Crystal  Symmetry  System  Method  Remark  Surface energy [J/m²]
monoclinic yttrium oxytungstate  -  (21-1) surface plane  r²SCAN  -  1.00
HfIrGe  Pnma, orthorhombic  (101) surface plane  r²SCAN  -  1.92
TbCuSeS  P21/c  (011) surface  r²SCAN  -  0.65
La2TiVO6  P21/c  (21-1) surface  r²SCAN  -  1.29
In14CrGe6S28  P-1, triclinic  (010) surface plane  r²SCAN  perhaps lowered by a distortion  0.37
RbScO2  P212121  (101) surface  r²SCAN  perhaps lowered by a distortion  0.92
Y2Re3Ir  R-3m, rhombohedral  (10-11) surface plane  r²SCAN  -  2.17
TiGeSi10N16  Pm, monoclinic  (30-1) surface plane  r²SCAN  may be polar  2.23